[RPBE on rescaled r²SCAN geometries] Mo3Al (#223), freestanding (100) thin film (t = 0.19 nm), 1 atomic layer, both faces Al/Mo-terminated, 300 K, current along the less conductive in-plane <100> axis (remark: not checked against measurements; functionals differ widely on its moments; very sensitive to the Fermi level): Sharvin conductance per width GSh/W at a Fermi-level offset of -0.2 eV = 1.50 G₀/nm, Sharvin conductance per width GSh/W at a Fermi-level offset of -0.1 eV = 1.55 G₀/nm, Sharvin conductance per width GSh/W at a Fermi-level offset of +0.1 eV = 2.91 G₀/nm, Sharvin conductance per width GSh/W at a Fermi-level offset of +0.2 eV = 4.20 G₀/nm
[DFT (r2SCAN)] RuSi (#221), freestanding (111) thin film (t = 0.76 nm), 9 atomic layers, Si-terminated on both sides, T = 300 K, transport along [1-21] (remark: not checked against measurements): ballistic conductance per unit width = 6.47 G₀/nm, ballistic conductance per unit area = 0.662 ×10¹⁵ S/m², ballistic conductance per area normalized to the bulk value = 1.53, conductivity relative to bulk at the same constant relaxation time = 0.856
[DFT (r2SCAN)] RuAl (Pm-3m), free-standing 1.94 nm thick (100) film, 13 atomic layers, both faces Al-terminated, 300 K, current along [011] (remark: not checked against measurements): Sharvin conductance per width GSh/W at a Fermi-level offset of -0.2 eV = 30.4 G₀/nm, Sharvin conductance per width GSh/W at a Fermi-level offset of -0.1 eV = 27.7 G₀/nm, Sharvin conductance per width GSh/W at a Fermi-level offset of +0.1 eV = 23.1 G₀/nm, Sharvin conductance per width GSh/W at a Fermi-level offset of +0.2 eV = 19.9 G₀/nm
[RPBE on rescaled r²SCAN geometries] NbAs (#109), freestanding (100) thin film (t = 0.52 nm), 3 monolayers, 300 K, transport along [010] (remark: not checked against measurements; very sensitive to the Fermi level): Sharvin conductance per width GSh/W at a Fermi-level offset of -0.2 eV = 3.79 G₀/nm, Sharvin conductance per width GSh/W at a Fermi-level offset of -0.1 eV = 3.43 G₀/nm, Sharvin conductance per width GSh/W at a Fermi-level offset of +0.1 eV = 2.40 G₀/nm, Sharvin conductance per width GSh/W at a Fermi-level offset of +0.2 eV = 2.83 G₀/nm
[RPBE on rescaled r²SCAN geometries] Os (#194), freestanding (11-20) thin film (t = 1.78 nm), 13 monolayers, 300 K, transport along [1-100] (remark: not checked against measurements; the relaxation wasn't fully converged; functionals differ widely on its moments): ballistic conductance per unit width = 14.7 G₀/nm, ballistic conductance per unit area = 0.636 ×10¹⁵ S/m², ballistic conductance per area normalized to the bulk value = 0.569, conductivity relative to bulk at the same constant relaxation time = 0.213, majority-spin fraction of the ballistic conductance = 49 %
[RPBE on rescaled r²SCAN geometries] NiAl (#221), freestanding (110) thin film (t = 1.21 nm), 6 layers of atoms, upper face decorated with ordered fluorine adatoms (8.6 nm⁻²), J ∥ [001], T = 300 K (remark: not checked against measurements): ballistic conductance per unit width = 13.8 G₀/nm, ballistic conductance per unit area = 0.867 ×10¹⁵ S/m², ballistic conductance per area normalized to the bulk value = 0.898, conductivity relative to bulk at the same constant relaxation time = 0.586, fraction of the adsorbate-free film's ballistic conductance along the same lattice direction = 0.891
[DFT (r2SCAN)] TiAl (#123), freestanding (111) thin film (t = 0.23 nm), 1 atomic layer thick, transport along [1-10] at 300 K, indices refer to the four-atom unit cell (remark: not checked against measurements; magnetic here, unlike the bulk, perhaps spuriously): Sharvin conductance per width GSh/W at a Fermi-level offset of -0.2 eV = 3.87 G₀/nm, Sharvin conductance per width GSh/W at a Fermi-level offset of -0.1 eV = 3.69 G₀/nm, Sharvin conductance per width GSh/W at a Fermi-level offset of +0.1 eV = 3.54 G₀/nm, Sharvin conductance per width GSh/W at a Fermi-level offset of +0.2 eV = 3.56 G₀/nm
[PBEsol + non-self-consistent spin-orbit coupling on rescaled r²SCAN geometries] Ir (#225), freestanding (100) thin film (t = 4.04 nm), 21 monolayers, 300 K, transport along [011] (remark: not checked against measurements; a lower magnetic state may have been missed): ballistic conductance per unit width = 78.9 G₀/nm, ballistic conductance per unit area = 1.52 ×10¹⁵ S/m², ballistic conductance per area normalized to the bulk value = 0.782, conductivity relative to bulk at the same constant relaxation time = 0.673
[PBEsol on rescaled r²SCAN geometries] WSi2 (#139), freestanding (110) thin film (t = 1.14 nm), 5 monolayers, 300 K, transport along [1-10] (remark: not checked against measurements): Sharvin conductance per width GSh/W at a Fermi-level offset of -0.2 eV = 8.27 G₀/nm, Sharvin conductance per width GSh/W at a Fermi-level offset of -0.1 eV = 7.51 G₀/nm, Sharvin conductance per width GSh/W at a Fermi-level offset of +0.1 eV = 8.16 G₀/nm, Sharvin conductance per width GSh/W at a Fermi-level offset of +0.2 eV = 8.10 G₀/nm
[DFT (r2SCAN)] NiSi2 (#225), freestanding (111) thin film (t = 1.24 nm), 12 atomic planes, both sides ending in Si 0.78 Å above the adjacent Ni plane as cut, ordered H overlayer adsorbed on the upper side at 8 atoms nm⁻², current in the [1-21] direction at 300 K (remark: not checked against measurements): ballistic conductance per unit width = 7.21 G₀/nm, ballistic conductance per unit area = 0.449 ×10¹⁵ S/m², ballistic conductance per area normalized to the bulk value = 0.786, conductivity relative to bulk at the same constant relaxation time = 0.846, fraction of the adsorbate-free film's ballistic conductance along the same lattice direction = 0.917
[RPBE on rescaled r²SCAN geometries] CuAl2 (#140), freestanding (101) thin film (t = 0.75 nm), 12 atomic planes, both sides ending in Al 0.34 Å above the adjacent Cu plane as cut, ordered H overlayer adsorbed on the upper side at 4.3 atoms nm⁻², current in the [010] direction at 300 K (remark: not checked against measurements): Sharvin conductance per width GSh/W at a Fermi-level offset of -0.2 eV = 5.28 G₀/nm, Sharvin conductance per width GSh/W at a Fermi-level offset of -0.1 eV = 4.64 G₀/nm, Sharvin conductance per width GSh/W at a Fermi-level offset of +0.1 eV = 5.45 G₀/nm, Sharvin conductance per width GSh/W at a Fermi-level offset of +0.2 eV = 5.52 G₀/nm
[RPBE on rescaled r²SCAN geometries] MoSi2 (#139), freestanding (110) thin film (t = 0.68 nm), 3 layers of atoms, upper face decorated with ordered nitrogen adatoms (5.6 nm⁻²), J ∥ [1-10], T = 300 K (remark: not checked against measurements): ballistic conductance per unit width = 3.34 G₀/nm, ballistic conductance per unit area = 0.377 ×10¹⁵ S/m², ballistic conductance per area normalized to the bulk value = 3.26, conductivity relative to bulk at the same constant relaxation time = 2.23, fraction of the adsorbate-free film's ballistic conductance along the same lattice direction = 0.599
[RPBE on rescaled r²SCAN geometries] CoSi2 (#225), freestanding (111) thin film (t = 3.07 nm), 30 atomic layers thick, terminated on each side by Si 0.77 Å above the next Co plane before relaxation, current in the [1-21] direction at 300 K (remark: not checked against measurements): Sharvin conductance per width GSh/W at a Fermi-level offset of -0.2 eV = 31.0 G₀/nm, Sharvin conductance per width GSh/W at a Fermi-level offset of -0.1 eV = 30.3 G₀/nm, Sharvin conductance per width GSh/W at a Fermi-level offset of +0.1 eV = 28.2 G₀/nm, Sharvin conductance per width GSh/W at a Fermi-level offset of +0.2 eV = 26.0 G₀/nm
[PBEsol + non-self-consistent spin-orbit coupling on rescaled r²SCAN geometries] Ag (#225), freestanding (111) thin film (t = 4.98 nm), 21 monolayers, 300 K, transport along [10-1] (remark: not checked against measurements): Sharvin conductance per width GSh/W at a Fermi-level offset of -0.2 eV = 56.6 G₀/nm, Sharvin conductance per width GSh/W at a Fermi-level offset of -0.1 eV = 57.0 G₀/nm, Sharvin conductance per width GSh/W at a Fermi-level offset of +0.1 eV = 58.0 G₀/nm, Sharvin conductance per width GSh/W at a Fermi-level offset of +0.2 eV = 58.4 G₀/nm
[DFT (r2SCAN)] TaP (#109), freestanding (112) thin film (t = 0.43 nm), thickness: 4 atomic layers, surfaces: nonequivalent, top termination: Ta, temperature: 300 K, current direction: [11-1] (remark: not checked against measurements; gapped, so only thermal carriers conduct and the value is very unsure): ballistic conductance per unit width = 0.140 G₀/nm, ballistic conductance per unit area = 0.0249 ×10¹⁵ S/m², ballistic conductance per area normalized to the bulk value = 0.811, conductivity relative to bulk at the same constant relaxation time = 0.533
[RPBE on rescaled r²SCAN geometries] CoSi (#198), freestanding (111) thin film (t = 1.27 nm), Co-terminated upper face with the next Si layer 0.71 Å below the cut, dissimilar lower face, 20 atomic layers, I ∥ [1-21] at 300 K (remark: not checked against measurements; functionals differ widely on its moments): ballistic conductance per unit width = 2.51 G₀/nm, ballistic conductance per unit area = 0.151 ×10¹⁵ S/m², ballistic conductance per area normalized to the bulk value = 1.99, conductivity relative to bulk at the same constant relaxation time = 1.39, majority-spin fraction of the ballistic conductance = 33 %
[PBEsol + non-self-consistent spin-orbit coupling on rescaled r²SCAN geometries] Mo3Si (#223), freestanding (100) thin film (t = 0.67 nm), slab of 5 atomic layers with two Mo/Si-terminated surfaces, conduction at 300 K along the in-plane <100> axis of higher conductivity (remark: not checked against measurements): ballistic conductance per unit width = 8.10 G₀/nm, ballistic conductance per unit area = 0.939 ×10¹⁵ S/m², ballistic conductance per area normalized to the bulk value = 1.17, conductivity relative to bulk at the same constant relaxation time = 0.863
[RPBE on rescaled r²SCAN geometries] Cu (#225), freestanding (110) thin film (t = 0.25 nm), 2 monolayers, 300 K, transport along [001] (remark: not checked against measurements): Sharvin conductance per width GSh/W at a Fermi-level offset of -0.2 eV = 3.78 G₀/nm, Sharvin conductance per width GSh/W at a Fermi-level offset of -0.1 eV = 4.05 G₀/nm, Sharvin conductance per width GSh/W at a Fermi-level offset of +0.1 eV = 4.42 G₀/nm, Sharvin conductance per width GSh/W at a Fermi-level offset of +0.2 eV = 4.59 G₀/nm
[RPBE on rescaled r²SCAN geometries] ZrN (#225), freestanding (111) thin film (t = 1.72 nm), 13 atomic layers, Zr-terminated on both sides, T = 300 K, transport along [1-21] (remark: not checked against measurements; functionals differ widely on its moments): ballistic conductance per unit width = 13.7 G₀/nm, ballistic conductance per unit area = 0.612 ×10¹⁵ S/m², ballistic conductance per area normalized to the bulk value = 0.547, conductivity relative to bulk at the same constant relaxation time = 0.274, majority-spin fraction of the ballistic conductance = 45 %
[PBEsol + non-self-consistent spin-orbit coupling on rescaled r²SCAN geometries] Mo (#229), freestanding (100) thin film (t = 1.42 nm), 9 monolayers, 300 K, transport along [001] (remark: not checked against measurements): Sharvin conductance per width GSh/W at a Fermi-level offset of -0.2 eV = 14.9 G₀/nm, Sharvin conductance per width GSh/W at a Fermi-level offset of -0.1 eV = 15.1 G₀/nm, Sharvin conductance per width GSh/W at a Fermi-level offset of +0.1 eV = 17.9 G₀/nm, Sharvin conductance per width GSh/W at a Fermi-level offset of +0.2 eV = 17.4 G₀/nm
[DFT (r2SCAN)] TiN (Fm-3m), free-standing 4.02 nm thick (100) film, 19 atomic layers, 300 K, current along [001] (remark: not checked against measurements): Sharvin conductance per width GSh/W at a Fermi-level offset of -0.2 eV = 54.0 G₀/nm, Sharvin conductance per width GSh/W at a Fermi-level offset of -0.1 eV = 55.7 G₀/nm, Sharvin conductance per width GSh/W at a Fermi-level offset of +0.1 eV = 58.4 G₀/nm, Sharvin conductance per width GSh/W at a Fermi-level offset of +0.2 eV = 60.8 G₀/nm
[PBEsol + non-self-consistent spin-orbit coupling on rescaled r²SCAN geometries] IrAl (#221), freestanding (111) thin film (t = 3.03 nm), 35 atomic layers, Al-terminated on both sides, T = 300 K, transport along [1-21] (remark: not checked against measurements): ballistic conductance per unit width = 11.6 G₀/nm, ballistic conductance per unit area = 0.297 ×10¹⁵ S/m², ballistic conductance per area normalized to the bulk value = 0.958, conductivity relative to bulk at the same constant relaxation time = 0.782
[RPBE on rescaled r²SCAN geometries] Ru (#194), freestanding (11-20) thin film (t = 0.68 nm), 5 monolayers, 300 K, transport along [1-100] (remark: not checked against measurements; functionals differ widely on its moments): Sharvin conductance per width GSh/W at a Fermi-level offset of -0.2 eV = 7.40 G₀/nm, Sharvin conductance per width GSh/W at a Fermi-level offset of -0.1 eV = 7.78 G₀/nm, Sharvin conductance per width GSh/W at a Fermi-level offset of +0.1 eV = 6.82 G₀/nm, Sharvin conductance per width GSh/W at a Fermi-level offset of +0.2 eV = 7.57 G₀/nm
[DFT (r2SCAN)] RhAl (Pm-3m), free-standing 0.45 nm thick (100) film, 3 atomic layers, both faces Al-terminated, 300 K, current along [010] (remark: not checked against measurements; the relaxation wasn't fully converged; magnetic here, unlike the bulk, perhaps spuriously; functionals differ widely on its moments): ballistic conductance per unit width = 5.56 G₀/nm, ballistic conductance per unit area = 0.964 ×10¹⁵ S/m², ballistic conductance per area normalized to the bulk value = 2.06, conductivity relative to bulk at the same constant relaxation time = 1.91, majority-spin fraction of the ballistic conductance = 71 %